According to r2SCAN meta-GGA, Au₉Mg₃Y₂ (#21) has an interband ε2 (0.5 eV) of 77, an interband ε2 (0.75 eV) of 48, an interband ε2 (1 eV) of 30, an interband ε2 (1.25 eV) of 32, an interband ε2 (1.5 eV) of 22 and an interband ε2 (2 eV) of 18.
According to r2SCAN meta-GGA, MgIrAgZn (F-43m) has an interband ε2 (3 eV) of 7.5 and an interband ε2 (5 eV) of 4.1.
According to r2SCAN meta-GGA, NaPb3 (Pm-3m) has an interband ε2 (0.5 eV) of 38, an interband ε2 (0.75 eV) of 47, an interband ε2 (1 eV) of 38, an interband ε2 (1.25 eV) of 38, an interband ε2 (1.5 eV) of 51 and an interband ε2 (2 eV) of 16.
According to r2SCAN meta-GGA, Zn₂IrMo (#99) has an interband ε2 (3 eV) of 28 and an interband ε2 (5 eV) of 10.
At the r2SCAN+rVV10 level, IrLa₂Br (#166) shows an interband ε2 (3 eV) of 9.6 and an interband ε2 (5 eV) of 8.1.
According to r2SCAN+rVV10, rock-salt cerium monotelluride has an interband ε2 (3 eV) of 1.9 and an interband ε2 (5 eV) of 8.8.
At the r2SCAN meta-GGA level, In₄CuRhSc₂ (#38) shows an interband ε2 (0.5 eV) of 53, an interband ε2 (0.75 eV) of 41, an interband ε2 (1 eV) of 30, an interband ε2 (1.25 eV) of 27, an interband ε2 (1.5 eV) of 26 and an interband ε2 (2 eV) of 16.
At the r2SCAN meta-GGA level, LaRu2AsN (Cmcm) shows an interband ε2 (3 eV) of 15 and an interband ε2 (5 eV) of 7.5.
At the r2SCAN+rVV10 level, Sn₂Ca₆NSe (#225) shows an interband ε2 (3 eV) of 12 and an interband ε2 (5 eV) of 4.6.
At the r2SCAN meta-GGA level, Fe3Pt4Ag (P4/mmm) shows an interband ε2 (3 eV) of 15 and an interband ε2 (5 eV) of 6.2.
At the r2SCAN+rVV10 level, La₅P₄Te (#71) shows an interband ε2 (0.5 eV) of 5.6, an interband ε2 (0.75 eV) of 1.3, an interband ε2 (1 eV) of 0.50, an interband ε2 (1.25 eV) of 0.34, an interband ε2 (1.5 eV) of 1.9 and an interband ε2 (2 eV) of 6.9.
According to r2SCAN meta-GGA, Pt3Zn7 (C2/m) has an interband ε2 (0.5 eV) of 101, an interband ε2 (0.75 eV) of 48, an interband ε2 (1 eV) of 27, an interband ε2 (1.25 eV) of 16, an interband ε2 (1.5 eV) of 13 and an interband ε2 (2 eV) of 9.2.
At the r2SCAN meta-GGA level, SnSrN (#129) shows an interband ε2 (3 eV) of 5.7 and an interband ε2 (5 eV) of 7.3.
At the r2SCAN meta-GGA level, Ir₂ZrMg₂ (#65) shows an interband ε2 (3 eV) of 13 and an interband ε2 (5 eV) of 10.
According to r2SCAN meta-GGA, Sn₂AuCuBa (#119) has an interband ε2 (0.5 eV) of 34, an interband ε2 (0.75 eV) of 17, an interband ε2 (1 eV) of 12, an interband ε2 (1.25 eV) of 9.4, an interband ε2 (1.5 eV) of 11 and an interband ε2 (2 eV) of 15.
At the r2SCAN meta-GGA level, Cu₂PdSr (#59) shows an interband ε2 (3 eV) of 6.9 and an interband ε2 (5 eV) of 3.7.